{"compound": "CoAg", "space_group": "P-6m2", "method": "EAM (force field)", "elastic modulus C44 [GPa]": 37.50}
{"compound": "Cr3Nb3Si2", "space_group": "R32", "method": "MACE-MPA-0 (machine-learned potential)", "elastic modulus C44 [GPa]": 115.2}
{"compound": "NaBiO₂", "space_group": "R-3m", "method": "SevenNet-0 (machine-learned potential)", "elastic modulus C44 [GPa]": 22.08, "ν (Hill average)": 0.288, "longitudinal sound speed in the polycrystalline material [km/s]": 3.791, "v_t (polycrystal) [km/s]": 2.069, "Debye temperature derived from elastic moduli [K]": 275.1}
{"compound": "L12 Cu3Au", "space_group": "Pm-3m", "system": "on the lattice of Co3Au", "method": "GGA-PBEsol", "elastic modulus C44 [GPa]": 104.7, "ν (Hill average)": 0.358, "longitudinal sound speed in the polycrystalline material [km/s]": 4.936, "v_t (polycrystal) [km/s]": 2.319, "Debye temperature derived from elastic moduli [K]": 338.8, "measured": "unstrained Cu3Au (Pm-3m): Debye temperature 285 K (calorimetric, low-temperature limit); unstrained Cu3Au (fcc, Pm-3m): C44 66.3 GPa (single crystal, ordered)"}